First-principles data

NiCu [I4$_1$/amd, No. 141] was studied in DFT (PBE), where its unit-cell parameter a equals 3.582 angstrom, its cell length c equals 7.081 angstrom, its mass per unit volume equals 8.938 g/cm^3 and its average nearest-neighbor distance ⟨d$_{NN}$⟩ equals 2.518 angstrom.
Within PET-OMAD-S (machine-learned potential), AgLiO [P4/mmm] (at 2.5 GPa) (remark: without LO-TO splitting) is found to have a highest Γ-point phonon frequency of 595 cm-1.